| Formula | Space group | experiment | Theory | Calculated energy gap [eV] |
|---|---|---|---|---|
| Y3PdN | Cmcm, no. 63 | - | r2SCAN meta-GGA | 0.0 |
| Rb2Sc3F11 | P2_1/m, no. 11 | - | r2SCAN meta-GGA | 6.4 |
| PaFe4P12 | Im-3, no. 204 | - | HSE06 hybrid DFT | 1.1 |
| YCmZr2O7 | Imma, no. 74 | - | HSE06 hybrid DFT | 4.1 |
| C4H10CdN6OS2 | P2/c | - | HSE06 hybrid DFT | 4.9 |
| Cs2NiPu3O12 | R-3m | - | HSE06 hybrid DFT | 2.1 |
| double perovskite Sr2FeIrO6 | C2/m | - | HSE06 hybrid DFT | 0.0 |
| CrO3 | Amm2, no. 38 | CrO3 (Ama2): band gap = 2.0 eV | HSE06 hybrid DFT | 2.8 |